Simulation summary

Calculations on Mg₂VO₃ (P-3m1) with Boltzmann equation in r2SCAN+U (remark: without scattering by spins) yield a κ_L,max/κ_L,min at 300 K from the r²SCAN+U phonon BTE of 1.36, a lowest directional κ_L at 300 K (r2SCAN+U, phonon BTE) of 24.99 W/(m·K) and an isotropically averaged lattice contribution to the thermal conductivity at 300 K (DFT+U, r2SCAN functional) of 31.1 W/(m·K).
Calculations on Sr(SeH)I (P6₃mc) with an optimally tuned hybrid with spin-orbit coupling yield a theoretical energy gap of 5.57 eV.